First-principles data

* Y3RuPb3Ge2 (P-62m, no. 189), at the lattice parameters of Y3RuGa3Ge2: DFT (PBEsol) (remark: doubtful) DOS near EF (about ±0.2 eV) 0.425 states/eV per atom
* Zr3NiGe2Si2 (Pmm2, no. 25): DFT (PBEsol) DOS near EF (about ±0.2 eV) 0.388 states/eV per atom
* TiFeGa (I4mm, no. 107), at the lattice parameters of VFeGa: hybrid DFT (HSE06) DOS near EF (about ±0.2 eV) 0.494 states/eV per atom, average Fermi velocity 3.721 10⁵ m/s, Hill shear modulus 98.88 GPa, Young's modulus E in the Hill approximation 261.7 GPa, elastic modulus C11 414.2 GPa, elastic modulus C12 148.7 GPa
* Y4FeRuCo2 (Pm), +1.5% biaxial strain in the (010) plane: optB88-vdW DOS near EF (about ±0.2 eV) 1.011 states/eV per atom, spin polarization near the Fermi level -32.41 %, largest atomic spin magnetic moment 1.352 μ_B
* Hg2PbBi5 (Cm, no. 8), +2.4% biaxial strain parallel to (010): WC DOS near EF (about ±0.2 eV) 0.473 states/eV per atom
* ScTi2Fe3 (P4/mmm, no. 123): DFT (r2SCAN) DOS near EF (about ±0.2 eV) 0.485 states/eV per atom
* Au4Sn2BiSb (I-4m2): rMS-RPBEl DOS near EF (about ±0.2 eV) 0.407 states/eV per atom
* Au4Ge (I4/m): r2SCAN+SOC DOS near EF (about ±0.2 eV) 0.312 states/eV per atom
* RuS2 (P-3m1, no. 164): r2SCAN+D3(BJ) DOS near EF (about ±0.2 eV) 1.264 states/eV per atom, average Fermi velocity 2.366 10⁵ m/s, relative energy (pyrite phase = 0) 472.1 meV per atom
* ScRu2Sb2 (I4/mmm): DFT (r2SCAN) DOS near EF (about ±0.2 eV) 0.488 states/eV per atom
* Ni2In3Bi (Fmm2, no. 42), at the lattice parameters of Ag2In3Bi: DFT (PBEsol) DOS near EF (about ±0.2 eV) 0.662 states/eV per atom
* HfZr4C4N (I4/mmm, no. 139): hybrid DFT (HSE06) DOS near EF (about ±0.2 eV) 0.119 states/eV per atom
* ScPd2Ga4 (R-3m), +2% uniaxial strain along [11-20]: vdW-DF-C09 DOS near EF (about ±0.2 eV) 0.356 states/eV per atom
* SrHgSn2 (Cmcm): MS-PBEl DOS near EF (about ±0.2 eV) 0.324 states/eV per atom
* YZnAl4 (F-43m, no. 216), at the lattice parameters of YMgAl4: mBEEF DOS near EF (about ±0.2 eV) 0.610 states/eV per atom
* SnNS3 (R-3, no. 148), uniaxial strain ε = -3.6% along [11-20]: r2SCAN+rVV10 DOS near EF (about ±0.2 eV) 0.215 states/eV per atom, E_strain 1.787 meV per atom, uniaxial stress (tension positive) -0.901 GPa
* CrCo2Ge (Fm-3m, no. 225), -4.5% biaxial strain parallel to (110): DFT (PBEsol) DOS near EF (about ±0.2 eV) 0.617 states/eV per atom, average Fermi velocity 1.858 10⁵ m/s, spin polarization near the Fermi level 79.04 %, largest atomic spin magnetic moment 2.040 μ_B, MCA energy (positive for easy-axis anisotropy) 0.008 meV per atom, magnetocrystalline anisotropy energy density (positive for an easy axis) 0.118 MJ/m³
* Gd4BiSbS4 (P4/mmm, no. 123): DFT (PBEsol) DOS near EF (about ±0.2 eV) 0.563 states/eV per atom, spin polarization near the Fermi level 0.23 %, largest atomic spin magnetic moment 6.906 μ_B
* CoTi2S4 (C2/m, no. 12): DFT (LDA) DOS near EF (about ±0.2 eV) 0.607 states/eV per atom
* ZnGeTe (P3m1, no. 156): rSCAN DOS near EF (about ±0.2 eV) 0.347 states/eV per atom, average Fermi velocity 8.087 10⁵ m/s
* PdCuGa2 (P4/mmm, no. 123): HSE03 DOS near EF (about ±0.2 eV) 0.238 states/eV per atom, average Fermi velocity 10.54 10⁵ m/s
* TiZrCN (R3m, no. 160), uniaxial strain ε = -0.8% along [1-100]: v2-sregTM DOS near EF (about ±0.2 eV) 0.303 states/eV per atom, average Fermi velocity 6.563 10⁵ m/s
* ScHfNi4Al2 (P-6m2, no. 187): WC DOS near EF (about ±0.2 eV) 0.726 states/eV per atom
* SmNiRuGe2 (I-4m2): PBEsol+U DOS near EF (about ±0.2 eV) 0.543 states/eV per atom, spin polarization near the Fermi level 25.51 %, largest atomic spin magnetic moment 5.645 μ_B